Neutral antisite tantalum on the iridium sublattice (next to 12 Ir) in TaIr7 in Fm-3m, cubic (supercell of 32 atoms, under tantalum-rich conditions) was studied in r²SCAN+SOC (remark: doubtful: it includes the strain energy of another functional's geometry), where its E_form equals -3.12 eV.